Computed values

mTASK run on Hf7Si (hafnium silicide) (I4/mmm, No. 139) finished: D(E) averaged from about 0.2 eV below to about 0.2 eV above EF = 0.858 states/eV per atom
hybrid DFT (HSE06) run on ScPd2Ga4 (R-3m), -1% uniaxial strain along [11-20] finished: D(E) averaged from about 0.2 eV below to about 0.2 eV above EF = 0.272 states/eV per atom, energy relative to the unstrained structure = 0.524 meV per atom, applied uniaxial stress (σ > 0 for tension) = -1.053 GPa
DFT (PBEsol) run on Nb-W-Cr compound Nb5WCr4 (P4/mmm, No. 123) finished: D(E) averaged from about 0.2 eV below to about 0.2 eV above EF = 0.870 states/eV per atom, G_VRH = 65.82 GPa, E_Hill = 179.9 GPa, elastic modulus C11 = 379.7 GPa, elastic modulus C12 = 147.4 GPa, elastic modulus C13 = 147.9 GPa
SOGGA11 run on ordered Zr1.5Ti0.5CPb (P3m1, No. 156) finished: D(E) averaged from about 0.2 eV below to about 0.2 eV above EF = 0.479 states/eV per atom